When Si incorporated on the C sublattice (site 1 of 2) in monoclinic Hf8C3N4 (C2/m) (1 out of 6) is calculated with PBEsol, the ΔE_sub is 3.8 eV.